Crystal & Symmetry & System & Method & Mean nearest-neighbor separation [Å] & Geometric slab thickness excluding atomic radii [Å] & Shortest nearest-neighbor distance [Å] \\
\hline
MgAgCu$_2$ & I-4m2 & (100) facet, t$_{film}$ = 3.8 Å & DFT (r2SCAN) & 2.554 & 2.583 & 2.462 \\